Computed values

Compound & Symmetry & System & Method & Remark & Surface energy [J/m2] \\
\hline
PdPtRu2Te8 & P-1 & (100) surface & r²SCAN+rVV10 & - & 0.64 \\
(101)-oriented tetragonal Ca$_{2}$Pd$_{7}$ZnP$_{3}$ surface & I$\bar{4}$m2, tetragonal & - & r2SCAN & - & 1.28 \\
(103)-oriented tetragonal Ru$_{2}$AlSi$_{2}$ surface & P4/mmm, tetragonal & - & r2SCAN & - & 2.06 \\
(110)-oriented B2 RhIn surface & - & - & PBEsol & - & 1.25 \\
(0001)-oriented trigonal GdW$_{3}$(N$_{3}$)$_{24}$ surface & P3, trigonal & - & r²SCAN+rVV10 & perhaps lowered by a distortion & 0.10 \\
YSc2Ge6SbTe12 & P-1 & (01-1) surface & r2SCAN & - & 0.24 \\
(10$\bar{1}$2)-oriented hexagonal Sc$_{2}$Zr$_{3}$Si$_{3}$ surface & P6$_{3}$/mcm, hexagonal & - & r2SCAN & - & 1.67 \\
Li4Co2Al5 & Cmcm & (010) surface & r2SCAN & - & 0.45 \\
(110)-oriented orthorhombic Mg$_{4}$Si$_{7}$O$_{18}$ surface & Cccm, orthorhombic & - & r2SCAN & - & 1.24 \\
(01$\bar{1}$1)-oriented trigonal Ni$_{3}$Zn$_{2}$Ge$_{4}$ surface & P$\bar{3}$m1, trigonal & non-spin-polarized & r2SCAN & - & 1.05 \\
Al2CO & I-42d & (101) surface & r2SCAN & - & 2.22 \\
Ba3Fe2TiO8 & P4/mmm & (100) surface & r²SCAN+U & - & 0.98 \\
(10$\bar{1}$)-oriented triclinic Sr$_{8}$CrSn$_{7}$O$_{24}$ surface & P$\bar{1}$, triclinic & - & r2SCAN & - & 1.38 \\
(21$\bar{3}$4)-oriented rhombohedral La$_{3}$InO$_{6}$ surface & R$\bar{3}$, rhombohedral & - & r2SCAN & - & 0.94 \\
Mg3Cd(O2)F6 & R-3 & (3-1-21) surface & r²SCAN+rVV10 & perhaps lowered by a distortion & 0.81 \\
(100)-oriented cubic Sc$_{4}$MgCu$_{3}$ surface & Im$\bar{3}$m, cubic & - & r2SCAN & - & 1.41 \\
epsilon-ZrH2 & I4/mmm & (112) surface & r2SCAN & - & 1.61 \\
(111)-oriented half-Heusler ZrPdGe surface & - & - & r²SCAN+rVV10 & - & 2.07 \\
(103)-oriented orthorhombic HfTa$_{2}$C$_{2}$ surface & Immm, orthorhombic & - & r2SCAN & - & 2.24 \\
(100)-oriented orthorhombic TlInTaWO$_{6}$ surface & Imma, orthorhombic & - & r2SCAN & - & 0.85 \\
(100)-oriented orthorhombic RbGa$_{3}$O$_{5}$ surface & P2$_{1}$2$_{1}$2$_{1}$, orthorhombic & - & r2SCAN & - & 0.96 \\
(121)-oriented orthorhombic YScS$_{3}$ surface & Pnma, orthorhombic & - & r²SCAN+rVV10 & - & 0.90 \\
Ca3SbN & Pm-3m & (110) surface & r²SCAN+rVV10 & - & 1.14 \\
Ti2Ta18Hg3Cd & P4mm & (001) surface & r2SCAN & - & 0.88 \\